Calculated properties

Within DFT-LDA, tetragonal Rh3YZr2 in P4/mmm (remark: doubtful) is found to have a density of states within about 0.2 eV of the Fermi level of 0.809 states/eV per atom.
monoclinic PtSnTe6Zr in Cm was studied in r²SCAN+D3(BJ), where its formation energy equals -0.5 eV per atom.
orthorhombic OSc2Ti in Cmmm (using the Sc2ZrO cell parameters) was studied in PBEsol+DMFT, where its largest lasting moment of a d shell in the paramagnet equals 0.487 μB, its largest instantaneous moment of a d shell equals 1.726 μB and its mass enhancement of the quasiparticles equals 1.291.
Within r²SCAN+D3(BJ), orthorhombic CuO3Sn in Pmma is found to have a magnetic moment of 0.2 μB per atom.
orthorhombic TaTiW6 in Cmmm was studied in r2SCAN meta-GGA, where its electron-phonon coupling constant λ equals 0.233 and its electrons' mean free path at 300 K equals 16.68 nm.
Within WC, tetragonal Au3CaLu2 in P4/mmm is found to have a theoretical band gap of 0.0 eV.
Within HLE16, hexagonal AgF2K in P63/mmc is found to have an electron effective mass of 0.79 electron masses.
Within HSE12, cubic MnNb2Ru in Fm-3m (remark: doubtful) is found to have a density of states within about 0.2 eV of the Fermi level of 0.349 states/eV per atom.
trigonal O2SSc2 in P-3m1 was studied in PBEsol on HSE06 bands with spin–orbit coupling, where its hole mobility at 300 K (in the basal plane) equals 37.82 cm²/(V s), its hole mobility at 300 K (along c) equals 2.376 cm²/(V s), its hole mobility at 300 K (in the strained plane, on average) equals 37.82 cm²/(V s) and its hole mobility at 300 K (normal to the strained plane) equals 2.376 cm²/(V s).
NiCu3Ag in Cm was studied in r2SCAN meta-GGA, where its density equals 9.590 g/cm³, its mean distance to the nearest neighbour equals 2.515 Å, its lattice constant a equals 8.191 Å, its lattice constant b equals 3.662 Å, its lattice constant c equals 5.806 Å and its β of the conventional cell equals 134.7 °.
Within MACE-MPA-0 (machine-learned potential), tetragonal AgGa2NaTe4 in I-4 is found to have a formation energy of -0.4 eV per atom.
CaAuZn2Sn in I4mm was studied in DFT (PBEsol), where its formation energy equals -0.4 eV per atom.